{"compound": "CoYTeSe", "space_group": "P3m1", "method": "PBE", "D(E) averaged from about 0.2 eV below to about 0.2 eV above EF [states/eV per atom]": 0.671, "mean Fermi velocity ⟨vF⟩ [10⁵ m/s]": 3.135}
{"compound": "WCuSr2S6", "space_group": "Fm-3m", "method": "vdW-DF2", "D(E) averaged from about 0.2 eV below to about 0.2 eV above EF [states/eV per atom]": 0.503}
{"compound": "Al3N2As", "space_group": "P3m1", "method": "LDA+SOC", "D(E) averaged from about 0.2 eV below to about 0.2 eV above EF [states/eV per atom]": 0.180}
{"compound": "SrSbP", "space_group": "P4/nmm", "system": "+2.4% biaxial strain in the (001) plane, other dimensions held", "method": "PBE+D3", "remark": "doubtful: the k-mesh, or the interpolation on it, may be too coarse", "D(E) averaged from about 0.2 eV below to about 0.2 eV above EF [states/eV per atom]": 0.117}